{"formula": "TiCo6Si5", "sg": "Cmmm", "case": "at 1.5 gigapascals", "xc": "DFT (PBEsol)", "longest center-to-vertex distance in the Ti coordination polyhedron [Å]": 2.802, "relative volume variation [%]": -0.645}
{"formula": "TiNb11", "sg": "Immm", "case": "at 2 gigapascals", "xc": "DFT (r2SCAN)", "longest center-to-vertex distance in the Ti coordination polyhedron [Å]": 2.857, "relative volume variation [%]": -1.145}